DFT results

According to mBJ, ordered Mg$_{0.75}$Zn$_{0.25}$O in Pmm2 (+1.5% isotropic strain within the (001) plane) has a calculated smallest valence-to-conduction band gap at the same k-point of 4.828 eV.
According to hybrid DFT (HSE06), In$_{3}$Ga$_{2}$Al$_{2}$Sb$_{7}$ in I-4m2 has a mean atomic volume of 32 Å^3/atom.
According to PET-MAD-S 1.6 (machine-learned potential), Zn2Hg4Se5Te in P3m1 (+2% biaxial strain in the (10-10) plane) has a mean atomic volume of 29 Å^3/atom.
According to hybrid DFT (HSE06), SiSn in Imm2 (-1.5% uniaxial strain along [001]) has a calculated bandgap of 0.4 eV.